Calculated properties

| formula | symmetry | case | functional | calculated energy gap [eV] |
|---|---|---|---|---|
| MgHg4Se5 | R3m | on the lattice of MgCd4Se5 | HSE | 0.28 |
| HgIn2Se2 | R-3m | - | HSE | 1.71 |